DFT results

## diamond cubic Si (Fd-3m), Al on Si's site next to Au on Si's site, charge +1, spin 1/2, about Cs symmetry, nucleus: Si with 4 Si at 2.35 to 2.36 Å, 3.74 Å from the atom with the most spin, mean of 2 alike
r²SCAN on HSE06 geometries results
net spin on the atom (in its Voronoi cell): 0.029 electrons

## monoclinic HfO2 (P21/c), Li on Hf's site, charge -2, spin 1/2, about C1 symmetry, nucleus: Hf with 7 O at 2.03 to 2.22 Å, 2.14 Å from the atom with the most spin
HSE06 hybrid DFT results
remark: this charge is never the stable one
net spin on the atom (in its Voronoi cell): -0.012 electrons
net s spin on the atom (in its PAW sphere): -0.001 electrons
net p spin on the atom (in its PAW sphere): -0.001 electrons
net d spin on the atom (in its PAW sphere): -0.013 electrons